DFT results

MACE-MPA-0 (machine-learned potential) run on Hf3NbN2 (space group Amm2) (remark: without LO-TO splitting) finished: highest Γ-point phonon frequency = 532 1/cm
PET-OMAD-S (machine-learned potential) run on YAlN2 (space group C2/m) (remark: without LO-TO splitting) finished: highest Γ-point phonon frequency = 784 1/cm
PET-OMat-S (machine-learned potential) run on MnRuPtNi5 (space group Immm) (remark: without LO-TO splitting) finished: highest Γ-point phonon frequency = 257 1/cm
PBEsol run on Cs4Br3Cl (space group Im-3m, #229) (remark: without LO-TO splitting) finished: highest Γ-point phonon frequency = 87 1/cm
PET-MAD-S 1.6 (machine-learned potential) run on ScY3P4 (space group Pm-3m, #221) (remark: without LO-TO splitting) finished: highest Γ-point phonon frequency = 289 1/cm
r2SCAN+rVV10 run on PdZrS4 (space group P2/m, #10), +2.4% biaxial strain in the (100) plane, other dimensions held (remark: without LO-TO splitting) finished: highest Γ-point phonon frequency = 325 1/cm
PET-MAD-S 1.6 (machine-learned potential) run on Y2In3AlN6 (space group Amm2) (remark: without LO-TO splitting) finished: highest Γ-point phonon frequency = 655 1/cm
LDA run on Ga2CO (space group P-6m2, #187) (remark: without LO-TO splitting) finished: highest Γ-point phonon frequency = 545 1/cm